DFT results

the fcc Ir(111) / about 5 Å of melt-quenched TiN / fcc Ir(111) junction (the lowest in energy of 3 small samples, listed from the bottom up, close-packed rows parallel, the two leads aligned) was studied in DFT (r2SCAN) (remark: a learned potential made the glass; the film has reacted with the leads), where its average Bader charge per Ti atom in the interlayer equals 1.82 e and its average Bader charge per N atom in the interlayer equals -1.51 e.
Within HSE06 on r²SCAN geometries, shear displacement of 1/6[112̄] across the (111) slip plane in cubic boron monoarsenide (#216) (glide set, n-type, free carriers 10×10²⁰ /cm³) (remark: not checked against measurements) is found to have a γ_usf with in-plane atomic positions held fixed and relaxation along the plane normal of 2556 mJ/m² and a GSFE at full slip (normal relaxation only) of 70.2 mJ/m².
Within rev-vdW-DF2, adsorbed SiBr₂I₂ on Si-terminated C54-TiSi₂(111) is found to have an adsorption-induced change in zero-point energy of 0.01 eV, a Bader net charge Q_ads of -0.08 e, a ΔΦ (after minus before adsorption) at one adsorbate per 1.36 nm² of -0.21 eV and a harmonic ν_max of the adsorbate of 447 1/cm.
A C atom (bonded to 3 H and C) of intact adsorbed EtI on Ru(0001) with a quarter monolayer of atomic oxygen adsorbed at hcp hollows in a (2×2) arrangement (coverage 0.99 × 10¹⁴ cm⁻²) was studied in RPBE ΔSCF on r²SCAN+rVV10 geometries (remark: its lab check passed, but had no case like this), where its C 1s core-level binding energy relative to E_F (calibrated against one experimental peak) equals 284.82 eV.